Simulation summary

Sc2AuGa3 intermetallic in P3m1, (11-20) face, 8.6 Å thick layer; r2SCAN+SOC; WF 4.34 eV
Rh2PdSb in I4/mmm; HSE06; N(E) within ~0.4 eV of E_F 0.668 states/eV per atom
TaRhCu4 in F-43m, neutral H interstitial, 24-atom cell; PBEsol; N(E) within ~0.4 eV of E_F 0.404 states/eV per atom
cadmium zinc selenide CdZn2Se3 in P21/m, isolated sheet, 2L; HSE06+D3; calculated band-gap energy 2.82 eV
NbMo2Pt intermetallic in Ama2, (1 1 0) face, 10.2 Å thick layer; MS1; N(E) within ~0.2 eV of E_F 0.922 states/eV per atom
copper platinum antimonide CuPtSb in F-43m; r2SCAN; cell volume per atom 18.9 Å³/atom
strontium calcium silicide SrCaSi in F-43m, neutral strontium monovacancy, cell size N_atoms = 24; LDA (remark: doubtful: the moment doesn't fit the electron count, so bands are partly filled on this k-mesh); net magnetic moment of the simulation cell (spin only) 1.843 μ_B; maximum atom-resolved spin moment 0.085 μ_B
silver copper aluminum sulfide AgCu2AlS4 in I-42m, cadmium incorporated on the aluminum sublattice, substitution level 1/4; LDA (remark: doubtful: it includes the strain energy of another functional's geometry); substitution energy E_sub 2.37 eV
ScSbSe in P4/nmm; r2SCAN+rVV10; cell volume per atom 24.0 Å³/atom
Rh4Ni5 intermetallic in I4/mmm, (1 0 0) face, 11.6 Å thick layer; r2SCAN; surface energy 2.49 J/m^2
InGaNAs in R3m, (11-20) surface, 3.7 Å film; r2SCAN; calculated min. direct gap 1.801 eV
ordered Fe3Al0.25Ga0.75 in Imm2; PBEsol; N(E) within ~0.4 eV of E_F 0.847 states/eV per atom; spin polarization ratio near the Fermi energy -6.61 %; maximum atom-resolved spin moment 2.159 μ_B; mixing enthalpy with respect to P63/mmc Fe3Ga and P63/mmc Fe3Al 1.024 meV/atom
Fe5PtPd4 intermetallic in P4/mmm; PBEsol; cell volume per atom 13.3 Å³/atom
barium silver germanide BaAg2Ge2 in I4/mmm, (1 0 0) face, 9.1 Å thick layer; LDA; N(E) within ~0.2 eV of E_F 0.431 states/eV per atom
NiCuAl3 intermetallic in P3m1, neutral copper-on-aluminum antisite defect (next to 6 Al, 3 Cu and 3 Ni), 30-atom supercell, referenced to the pure elements; vdW-DF-C09 (remark: doubtful: it includes the strain energy of another functional's geometry); energy of formation 0.57 eV
Al4N2PAs in R3m, neutral As-on-Al antisite (site 4 of 4), 32-atom cell, from the pure elements; LAK (remark: doubtful: it includes the strain energy of another functional's geometry); energy of formation 3.53 eV